Relaxed structures from a DFT study of interstitial O near the interface of amorphous ZrO2 on amorphous Al2O3

They can include metastable forms and reference structures, such as a clean host or a free molecule. Learned potentials proposed many of the starting structures, and made any amorphous part.

A periodic cell (Al52O159Zr40, net moment 2 μB), relaxed in r2SCAN:
251
Lattice="11 0 0 0 11 0 0 0 23.5601" pbc="T T T"
O 0.761 4.5 0.136
Al 3.319 7.111 0.084
Zr 0.066 6.549 0.168
Zr 1.164 9.444 0.404
Zr 4.671 2.29 0.457
O 9.669 3.1 0.536
O 3.781 5.38 0.525
O 7.15 7.244 0.512
O 2.365 0.129 0.598
Zr 8.185 1.79 0.858
Zr 4.519 9.975 1.037
O 10.143 8.289 1.056
Zr 8.072 8.922 1.066
O 1.723 7.51 1.257
O 4.418 7.75 1.409
O 8.649 10.931 1.43
O 7.467 4.964 1.604
O 0.908 1.934 1.673
O 6.347 9.821 1.763
Zr 5.371 5.788 1.904
O 4.352 1.096 2.014
O 5.041 3.675 2.031
O 10.262 5.859 2.112
Zr 0.044 3.799 2.175
O 0.839 9.754 2.428
O 6.977 1.596 2.584
O 3.4 9.86 2.716
Zr 2.139 0.587 2.785
O 1.652 4.309 3.098
Zr 10.649 8.03 3.076
O 8.516 8.917 3.121
Zr 2.978 7.925 3.247
Zr 8.301 5.315 3.419
O 3.946 6.136 3.378
O 6.663 6.683 3.381
Zr 7.438 10.767 3.49
Zr 5.213 2.364 3.615
O 9.516 3.583 3.571
O 1.26 7.049 3.912
O 3.328 1.583 4.15
O 9.114 0.733 4.18
O 6.962 3.905 4.236
O 9.389 6.928 4.405
O 1.016 0.733 4.484
O 6.05 9.525 4.455
Zr 2.685 4.997 4.642
O 4.424 3.898 4.716
Zr 7.458 7.933 4.883
Zr 8.368 2.483 5.032
O 10.891 8.945 4.984
O 6.532 1.383 5.107
O 3.425 8.383 5.157
Zr 10.427 10.832 5.52
O 8.446 9.7 5.624
O 1.842 3.391 5.678
O 7.499 5.97 5.731
Zr 2.364 1.397 6.01
Zr 5.814 4.735 6.025
Zr 10.886 7.139 6.09
O 1.584 5.917 6.175
Zr 4.774 9.432 6.157
O 4.183 0.398 6.283
O 10.039 1.958 6.286
O 10.172 5.16 6.296
O 4.143 5.902 6.449
O 7.703 3.441 6.726
O 6.512 8.307 6.674
O 1.313 10.849 6.794
O 4.853 3.228 7.225
Zr 0.719 4.118 7.217
Zr 5.74 1.396 7.513
O 1.09 8.084 7.468
Zr 8.471 5.233 7.55
O 9.358 7.327 7.648
Zr 7.815 9.705 7.579
O 9.923 10.454 7.568
O 7.781 0.814 7.673
Zr 2.865 6.897 7.7
O 1.507 2.31 7.937
O 6.4 5.258 8.012
O 3.752 8.732 7.975
O 5.822 10.34 7.958
Zr 9.56 1.62 8.269
O 9.983 3.748 8.44
O 1.507 5.455 8.548
Zr 0.725 9.868 8.467
O 3.911 0.975 8.833
Zr 5.082 4.168 9.091
O 6.119 2.363 9.313
O 4.077 6.038 9.445
O 8.384 9.312 9.503
O 10.962 0.723 9.553
O 8.561 5.594 9.577
Zr 4.278 10.051 9.557
Zr 2.219 1.765 9.795
O 3.179 3.631 9.78
O 2.157 10.422 9.849
Zr 9.443 7.454 9.911
O 0.043 8.699 10.048
O 8.915 2.188 10.132
O 5.768 8.498 10.18
O 2.286 7.417 10.292
Zr 2.103 5.335 10.49
O 0.785 3.73 10.643
Zr 9.576 4.075 10.627
O 5.776 10.954 10.702
O 5.558 4.012 11.143
O 10.616 6.072 11.095
Zr 4.446 7.284 11.096
Zr 7.253 9.635 11.187
Zr 5.644 1.869 11.293
Zr 10.108 0.885 11.498
O 3.697 1.574 11.461
O 3.654 9.133 11.471
O 8.426 7.844 11.587
Zr 1.522 8.971 11.577
O 1.25 1.457 11.764
O 8.097 0.433 11.948
O 8.201 4.463 12.156
O 3.218 5.889 12.199
O 6.138 6.576 12.221
O 10.145 2.768 12.29
Al 6.48 4.848 12.322
O 10.859 10.11 12.281
Al 0.855 3.193 12.365
Al 2.701 1.242 12.919
Al 10.745 6.292 12.866
O 1.097 7.461 13.015
Al 7.539 7.352 13.112
O 6.336 2.08 13.159
O 0.645 4.797 13.227
O 6.981 9.103 13.154
O 2.044 10.444 13.316
O 2.199 2.931 13.527
Al 8.005 1.347 13.595
O 9.089 6.328 13.694
O 9.765 0.761 13.849
Al 2.696 6.561 13.788
O 4.119 0.66 13.919
Al 0.264 10.676 14.036
Al 8.395 4.559 14.122
O 6.623 4.695 14.079
O 3.49 8.147 14.081
Al 3.478 9.964 14.353
O 8.617 2.838 14.486
O 4.341 5.87 14.665
O 7.041 0.4 14.784
Al 5.501 1.408 14.76
Al 1.499 4.061 14.842
Al 6.842 9.642 14.839
O 6.764 7.351 14.913
O 0.842 1.196 15.031
Al 10.198 2.124 15.08
Al 4.865 7.538 15.141
Al 5.385 4.649 15.321
O 1.901 5.814 15.252
O 5.121 9.437 15.31
O 10.772 9.656 15.386
O 10.798 3.843 15.518
O 5.221 2.942 15.67
O 8.221 9.168 15.846
O 2.826 10.546 15.909
O 8.441 5.22 15.984
Al 8.207 7.331 16.076
Al 2.199 1.24 16.18
O 2.336 3.138 16.151
O 9.991 7.103 16.372
O 5.044 0.74 16.526
O 9.637 1.238 16.513
Al 10.235 5.249 16.578
Al 9.28 10.433 16.56
Al 0.057 8.497 16.679
O 4.298 7.426 16.833
Al 2.217 6.255 16.97
Al 4.285 10.173 16.982
O 5.861 5.052 17.055
O 1.61 7.917 17.341
Al 5.448 2.219 17.429
Al 7.554 4.618 17.416
O 7.208 2.846 17.531
O 0.677 5.498 17.564
O 7.4 7.207 17.684
O 7.992 0.006 17.812
Al 8.492 1.666 17.752
O 10.349 9.723 17.821
O 2.591 1.489 17.88
Al 2.556 3.341 17.918
Al 5.641 7.664 17.947
O 3.152 5.193 18.028
O 5.595 9.402 18
O 9.554 4.419 18.171
O 3.077 10.037 18.378
O 4.377 3.226 18.556
Al 4.856 5.033 18.565
O 5.557 0.87 18.699
Al 2.189 8.651 18.859
Al 6.758 10.401 18.903
O 1.181 3.494 19.113
O 7.777 5.111 19.171
O 9.146 2.051 19.322
Al 0.241 5.027 19.259
O 5.333 6.609 19.316
Al 2.813 0.482 19.416
Al 8.05 7.168 19.417
Al 10.757 10.389 19.416
O 0.954 0.618 19.706
O 9.747 6.98 19.672
O 7.569 8.958 19.681
Al 8.886 3.784 19.827
O 0.747 8.998 19.83
O 1.16 6.251 20.17
O 3.091 7.916 20.159
O 2.837 1.993 20.431
Al 1.09 2.259 20.392
O 5.465 4.45 20.372
O 6.828 0.359 20.536
Al 4.061 3.221 20.518
Al 0.057 7.585 20.61
O 9.548 10.8 20.602
O 10.31 4.269 20.745
Al 8.356 1.266 20.782
O 3.783 10.614 20.791
Al 2.743 6.315 20.999
O 7.906 3.05 21.098
O 7.283 7.006 21.1
Al 5.755 6.101 21.154
O 3.061 4.528 21.297
Al 7.238 8.759 21.406
Al 3.978 8.871 21.409
Al 5.286 0.305 21.506
O 5.107 2.26 21.598
O 5.651 9.35 21.821
Al 6.431 3.463 21.869
O 4.353 6.941 21.928
O 0.489 2.399 22.08
O 0.114 8.078 22.317
Al 9.588 10.613 22.354
O 8.596 1.044 22.541
Al 10.384 3.841 22.569
O 6.43 5.09 22.566
O 1.983 6.325 22.639
O 8.427 9.304 22.593
O 9.438 5.489 22.947
Al 2.523 4.531 23.084
O 3.118 8.903 23.052
O 0.125 10.952 23.096
O 5.115 0.397 23.267
O 2.787 2.762 23.416
Al 1.306 1.512 23.501
O 6.632 2.708 23.519
Al 7.776 5.692 23.546

A periodic cell (Al52O159Zr40, charge -2), relaxed in r2SCAN:
251
Lattice="11 0 0 0 11 0 0 0 23.5601" pbc="T T T"
O 0.721 4.475 0.119
Zr 0.027 6.538 0.127
Al 3.261 7.046 0.055
Zr 4.647 2.363 0.445
Zr 1.164 9.416 0.382
O 2.366 0.117 0.547
O 9.681 3.092 0.521
O 3.716 5.321 0.502
O 7.175 7.242 0.611
Zr 8.194 1.799 0.842
Zr 4.593 9.942 0.785
O 10.164 8.289 1.061
Zr 8.097 8.938 1.069
O 1.702 7.455 1.251
O 4.421 7.685 1.323
O 8.65 10.953 1.492
O 7.498 4.95 1.581
O 0.916 1.893 1.663
O 6.35 9.851 1.701
Zr 5.389 5.814 1.853
O 4.355 1.16 1.975
O 5.07 3.72 2.031
Zr 0.055 3.764 2.142
O 10.266 5.844 2.107
O 0.93 9.686 2.445
O 3.486 9.836 2.527
O 6.996 1.626 2.606
Zr 2.219 0.542 2.727
O 1.663 4.29 3.067
Zr 2.997 7.955 3.141
Zr 10.699 7.97 3.064
O 8.517 8.912 3.122
O 3.955 6.161 3.341
Zr 8.316 5.299 3.381
O 6.665 6.649 3.388
Zr 7.436 10.775 3.441
O 9.522 3.553 3.544
Zr 5.224 2.398 3.599
O 1.309 6.999 3.899
O 3.365 1.562 4.13
O 9.1 0.698 4.217
O 6.982 3.909 4.247
O 1.056 0.692 4.444
O 9.409 6.911 4.392
O 6.089 9.536 4.441
Zr 2.675 5.04 4.589
O 4.423 3.933 4.701
Zr 7.481 7.926 4.869
Zr 8.374 2.473 5.028
O 3.438 8.484 5.039
O 10.935 8.915 4.966
O 6.515 1.409 5.134
Zr 10.463 10.802 5.503
O 1.861 3.398 5.643
O 8.512 9.62 5.652
O 7.517 5.974 5.754
Zr 2.37 1.395 5.962
Zr 5.812 4.765 6.02
Zr 10.903 7.129 6.093
Zr 4.778 9.43 6.124
O 1.61 5.916 6.184
O 4.188 0.394 6.278
O 10.083 1.954 6.266
O 10.196 5.148 6.278
O 4.174 5.962 6.443
O 7.746 3.422 6.734
O 6.516 8.309 6.656
O 1.33 10.845 6.779
O 4.876 3.235 7.213
Zr 0.747 4.106 7.196
Zr 5.76 1.394 7.476
Zr 8.495 5.214 7.542
O 1.115 8.08 7.464
O 7.806 0.802 7.634
Zr 7.832 9.693 7.57
O 9.949 10.45 7.558
Zr 2.875 6.887 7.737
O 9.399 7.3 7.654
O 1.546 2.307 7.91
O 3.77 8.729 7.942
O 5.844 10.344 7.95
O 6.421 5.242 8.012
Zr 9.582 1.617 8.243
O 10.017 3.738 8.428
Zr 0.748 9.868 8.458
O 1.523 5.432 8.552
O 3.939 0.964 8.822
Zr 5.117 4.144 9.096
O 6.145 2.339 9.302
O 4.121 6.018 9.443
O 10.989 0.72 9.527
O 8.414 9.293 9.491
Zr 4.307 10.041 9.535
O 8.578 5.576 9.569
Zr 2.25 1.762 9.774
O 3.199 3.635 9.766
O 2.189 10.413 9.83
Zr 9.476 7.43 9.905
O 0.075 8.68 10.032
O 8.933 2.175 10.107
O 2.327 7.4 10.236
O 5.803 8.478 10.158
Zr 2.123 5.324 10.497
O 0.804 3.724 10.642
Zr 9.586 4.056 10.631
O 5.789 10.927 10.713
O 5.592 3.998 11.144
O 10.633 6.053 11.087
Zr 4.49 7.262 11.088
Zr 7.284 9.615 11.176
Zr 5.69 1.85 11.302
O 3.73 1.605 11.43
O 3.684 9.107 11.446
Zr 10.139 0.863 11.482
O 8.463 7.821 11.579
Zr 1.551 8.955 11.568
O 1.286 1.452 11.719
O 8.122 0.419 11.922
O 8.226 4.441 12.154
O 3.26 5.876 12.192
O 6.178 6.558 12.222
O 10.905 10.108 12.241
O 10.159 2.735 12.272
Al 6.51 4.82 12.346
Al 0.865 3.161 12.358
Al 2.752 1.234 12.886
Al 10.77 6.272 12.864
O 1.146 7.422 12.939
O 6.384 2.099 13.147
Al 7.587 7.327 13.12
O 7.045 9.088 13.138
O 0.67 4.773 13.203
O 2.089 10.485 13.274
Al 8.031 1.33 13.581
O 2.159 2.86 13.559
O 9.121 6.292 13.698
O 9.79 0.726 13.847
Al 2.746 6.559 13.79
O 4.196 0.666 13.856
Al 0.295 10.63 14.047
O 6.642 4.7 14.102
O 3.512 8.157 14.059
Al 8.412 4.545 14.2
Al 3.518 9.987 14.313
O 8.62 2.808 14.485
O 4.377 5.892 14.679
O 7.072 0.384 14.752
Al 5.524 1.424 14.817
Al 1.453 4.069 14.837
Al 6.871 9.631 14.816
O 6.817 7.388 14.917
Al 10.16 2.066 15.144
O 0.052 9.344 15.143
O 0.766 1.129 15.165
O 1.908 5.819 15.225
Al 4.886 7.56 15.154
O 5.147 9.45 15.249
Al 5.407 4.656 15.372
O 10.755 3.823 15.486
O 5.167 2.963 15.688
O 8.225 9.213 15.904
O 2.89 10.623 15.855
O 8.402 5.192 16.042
O 2.281 3.163 16.146
Al 2.2 1.268 16.185
Al 8.198 7.336 16.156
O 9.957 7.071 16.441
O 5.179 0.738 16.502
O 9.442 1.232 16.564
Al 10.19 5.175 16.649
Al 0.027 8.498 16.616
O 4.337 7.501 16.837
Al 8.96 10.501 16.834
Al 4.329 10.214 16.915
Al 2.167 6.27 16.959
O 5.868 5.114 17.08
O 1.571 7.916 17.348
O 0.701 5.426 17.533
Al 5.331 2.098 17.612
Al 7.545 4.672 17.564
O 7.073 2.876 17.698
O 7.369 7.281 17.725
O 10.31 9.799 17.726
O 2.741 1.542 17.834
Al 8.415 1.782 17.869
Al 2.589 3.404 17.886
O 5.609 9.498 17.93
O 7.808 0.132 18.049
O 3.166 5.267 18.013
Al 5.642 7.772 17.99
O 9.601 4.328 18.164
O 3.107 10.024 18.309
O 4.345 3.319 18.597
Al 4.877 5.118 18.588
Al 2.181 8.682 18.839
O 5.124 0.888 19.053
O 1.281 3.452 19.144
Al 6.505 10.5 19.091
Al 0.24 4.897 19.211
Al 3.178 0.507 19.312
O 7.645 5.202 19.285
O 9.119 2.114 19.407
O 5.328 6.708 19.357
Al 10.784 10.422 19.359
Al 7.865 7.093 19.523
O 1.01 0.61 19.581
Al 8.817 3.915 19.829
O 9.555 7.221 19.752
O 7.174 8.946 19.813
O 0.714 9.005 19.772
O 1.037 6.25 20.111
O 3.027 7.915 20.167
Al 1.178 2.155 20.363
O 5.36 4.535 20.424
O 2.925 1.902 20.481
Al 3.999 3.298 20.499
Al 10.976 7.621 20.567
O 9.552 10.795 20.55
O 6.835 0.346 20.742
O 10.293 4.299 20.739
Al 8.349 1.302 20.826
O 3.897 10.485 20.799
Al 2.62 6.308 20.954
O 7.898 3.116 21.159
Al 5.689 6.132 21.196
O 2.913 4.515 21.261
O 7.226 7.01 21.285
Al 5.17 0.619 21.353
Al 3.974 8.804 21.458
O 5.054 2.43 21.646
Al 7.099 8.773 21.558
Al 6.417 3.543 21.897
O 4.235 6.883 21.92
O 0.497 2.366 22.032
O 0.091 8.093 22.299
O 5.553 9.123 22.304
Al 9.613 10.584 22.287
Al 10.371 3.81 22.518
O 8.692 1.056 22.559
O 1.897 6.301 22.613
O 8.419 9.325 22.612
O 6.324 5.122 22.669
O 9.409 5.482 22.933
O 3.014 8.846 23.033
O 5.039 0.498 23.143
Al 2.459 4.504 23.05
O 0.127 10.923 23.079
O 2.746 2.749 23.401
Al 1.297 1.487 23.472
O 6.641 2.701 23.52
Al 7.759 5.727 23.519

A periodic cell (Al52O159Zr40, charge -1, net moment 1 μB), relaxed in r2SCAN:
251
Lattice="11 0 0 0 11 0 0 0 23.5601" pbc="T T T"
O 0.752 4.506 0.122
Al 3.34 7.122 0.106
Zr 0.069 6.558 0.161
Zr 4.689 2.254 0.402
Zr 1.182 9.458 0.402
O 9.664 3.106 0.52
O 7.146 7.259 0.485
O 2.372 0.146 0.583
O 3.774 5.391 0.558
Zr 8.194 1.781 0.838
Zr 4.536 9.991 1.031
O 10.147 8.283 1.057
Zr 8.081 8.921 1.079
O 1.713 7.533 1.292
O 4.433 7.747 1.437
O 8.653 10.924 1.435
O 7.477 4.985 1.581
O 0.902 1.938 1.66
O 6.356 9.819 1.776
Zr 5.382 5.771 1.896
O 4.385 1.066 1.982
O 5.049 3.657 2.003
O 10.268 5.858 2.108
Zr 0.05 3.801 2.155
O 0.815 9.794 2.412
O 6.999 1.601 2.575
O 3.38 9.854 2.699
Zr 2.139 0.59 2.767
O 1.652 4.311 3.101
Zr 10.675 8.037 3.067
O 8.537 8.919 3.129
Zr 3.007 7.916 3.251
Zr 8.319 5.325 3.39
O 3.969 6.122 3.392
O 6.686 6.692 3.371
Zr 7.454 10.774 3.492
Zr 5.229 2.362 3.584
O 9.525 3.587 3.553
O 1.278 7.054 3.932
O 3.342 1.578 4.124
O 9.138 0.74 4.161
O 6.972 3.915 4.214
O 9.41 6.928 4.398
O 1.03 0.742 4.477
O 6.063 9.52 4.456
Zr 2.699 4.985 4.643
O 4.439 3.883 4.714
Zr 7.478 7.934 4.878
Zr 8.377 2.487 5.01
O 10.904 8.951 4.979
O 6.557 1.376 5.081
O 3.45 8.384 5.157
Zr 10.438 10.839 5.511
O 8.454 9.721 5.615
O 1.857 3.388 5.684
O 7.508 5.974 5.73
Zr 2.383 1.395 5.996
Zr 5.832 4.724 6.022
Zr 10.917 7.137 6.076
O 1.611 5.91 6.187
Zr 4.795 9.433 6.16
O 4.2 0.401 6.277
O 10.037 1.953 6.277
O 10.2 5.162 6.293
O 4.163 5.893 6.463
O 7.709 3.449 6.704
O 6.535 8.311 6.675
O 1.329 10.852 6.786
O 4.861 3.224 7.229
Zr 0.742 4.124 7.235
Zr 5.745 1.398 7.54
Zr 8.488 5.238 7.538
O 1.111 8.082 7.464
O 9.374 7.33 7.631
Zr 7.832 9.716 7.573
O 9.938 10.459 7.559
O 7.79 0.823 7.689
Zr 2.884 6.89 7.716
O 1.514 2.305 7.933
O 6.415 5.247 8.013
O 3.769 8.728 7.981
O 5.835 10.338 7.96
Zr 9.58 1.624 8.265
O 9.991 3.752 8.427
Zr 0.74 9.87 8.463
O 1.532 5.456 8.571
O 3.927 0.977 8.831
Zr 5.086 4.172 9.096
O 6.128 2.372 9.327
O 10.972 0.719 9.549
O 4.092 6.041 9.465
O 8.403 9.318 9.493
O 8.573 5.6 9.563
Zr 4.29 10.053 9.566
Zr 2.221 1.766 9.798
O 3.181 3.635 9.794
O 2.171 10.426 9.841
Zr 9.46 7.456 9.898
O 0.06 8.7 10.038
O 8.935 2.197 10.127
O 5.78 8.504 10.188
O 2.292 7.407 10.315
Zr 2.105 5.338 10.533
O 0.785 3.719 10.614
Zr 9.566 4.084 10.634
O 5.784 10.958 10.704
O 10.626 6.075 11.084
Zr 4.457 7.287 11.115
O 5.534 4.016 11.151
Zr 7.272 9.641 11.178
Zr 5.635 1.871 11.316
Zr 10.107 0.897 11.504
O 3.688 1.555 11.455
O 3.664 9.137 11.471
O 8.436 7.833 11.562
Zr 1.529 8.975 11.588
O 1.248 1.456 11.759
O 8.094 0.455 11.927
O 8.17 4.454 12.148
O 3.249 5.913 12.248
O 6.148 6.588 12.231
O 10.153 2.79 12.295
Al 0.866 3.192 12.339
Al 6.455 4.851 12.332
O 10.863 10.112 12.268
Al 2.701 1.243 12.928
Al 10.757 6.296 12.862
O 1.099 7.479 13.019
Al 7.568 7.354 13.111
O 7.065 9.118 13.143
O 6.322 2.079 13.165
O 0.71 4.821 13.15
O 2.058 10.438 13.305
O 2.211 2.941 13.499
Al 7.99 1.363 13.583
O 9.095 6.306 13.667
O 9.769 0.771 13.81
Al 2.715 6.589 13.844
O 4.116 0.689 13.929
Al 0.268 10.666 14.029
Al 8.348 4.57 14.144
O 6.564 4.689 14.084
O 3.503 8.171 14.116
Al 3.501 9.989 14.363
O 8.593 2.845 14.478
O 7.076 0.409 14.776
Al 5.499 1.376 14.843
Al 1.49 4.071 14.794
O 4.32 5.927 14.806
Al 6.9 9.654 14.826
O 6.793 7.385 14.903
O 0.859 1.189 14.981
Al 10.198 2.127 15.029
Al 4.904 7.601 15.191
O 5.179 9.496 15.238
O 1.828 5.824 15.256
O 10.78 3.848 15.395
Al 5.362 4.645 15.379
O 10.779 9.642 15.367
O 5.163 2.931 15.71
O 8.223 9.195 15.906
O 2.865 10.551 15.921
O 8.34 5.244 15.976
O 2.283 3.169 16.131
Al 8.191 7.317 16.124
Al 2.188 1.227 16.166
O 9.966 7.057 16.383
O 9.664 1.264 16.475
O 5.134 0.683 16.559
Al 10.099 5.055 16.596
Al 9.262 10.496 16.594
Al -0.001 8.482 16.672
O 4.443 7.786 16.898
Al 1.957 6.181 16.998
Al 4.364 10.092 16.995
O 5.853 5.068 17.084
O 1.558 7.88 17.358
Al 5.336 2.147 17.499
Al 7.538 4.52 17.488
O 0.489 5.4 17.634
O 7.046 2.751 17.684
O 7.412 7.277 17.735
Al 8.623 1.882 17.757
O 9.322 3.872 17.82
O 10.338 9.734 17.814
O 8.062 0.144 17.861
O 2.505 1.521 17.855
Al 2.483 3.356 17.9
O 3.099 5.282 17.971
Al 5.723 7.798 18.076
O 5.715 9.562 18.208
O 3.126 10.033 18.373
O 4.252 3.303 18.544
Al 4.819 5.096 18.556
Al 2.218 8.66 18.847
Al 7.111 10.258 18.994
O 4.838 1.209 19.075
O 1.194 3.527 19.17
O 7.769 5.142 19.18
Al 2.972 0.538 19.386
O 9.238 2.011 19.405
Al 0.27 5.062 19.389
O 5.303 6.655 19.351
Al 8.117 6.947 19.443
Al 10.785 10.399 19.404
O 0.998 0.592 19.691
Al 8.834 3.785 19.737
O 9.851 6.802 19.665
O 7.81 8.832 19.753
O 0.744 8.979 19.793
O 1.227 6.266 20.214
O 3.094 7.939 20.187
O 6.852 0.353 20.42
Al 1.07 2.215 20.373
O 5.406 4.449 20.367
O 2.805 2 20.495
Al 4.022 3.232 20.537
Al 0.088 7.585 20.6
O 9.566 10.762 20.602
O 10.253 4.278 20.702
Al 8.367 1.268 20.771
O 3.758 10.595 20.847
Al 2.788 6.342 21.045
O 7.88 3.043 21.063
Al 5.752 6.08 21.139
O 7.319 6.927 21.149
O 3.049 4.548 21.342
Al 5.298 0.322 21.403
Al 7.299 8.666 21.44
Al 4.006 8.884 21.413
O 5.082 2.282 21.647
O 5.71 9.318 21.721
Al 6.421 3.466 21.846
O 4.37 6.941 21.956
O 0.463 2.408 22.068
O 0.116 8.085 22.307
Al 9.6 10.597 22.343
O 8.585 1.018 22.529
Al 10.361 3.844 22.539
O 6.391 5.072 22.582
O 8.454 9.284 22.618
O 1.994 6.354 22.679
O 9.439 5.498 22.936
Al 2.524 4.538 23.104
O 3.156 8.907 23.081
O 0.127 10.956 23.098
O 5.155 0.357 23.209
O 2.787 2.769 23.437
Al 1.306 1.526 23.479
O 6.65 2.703 23.51
Al 7.763 5.708 23.502
